Calculated properties

rhombohedral Zr2AgZn16 in No. 160 / r²SCAN / imaginary part of the interband dielectric function at 3 eV: 28 / imaginary part of the interband dielectric function at 5 eV: 6.9
Hf6CoAs2 in P-62m / r²SCAN / imaginary part of the interband dielectric function at 3 eV: 16 / imaginary part of the interband dielectric function at 5 eV: 11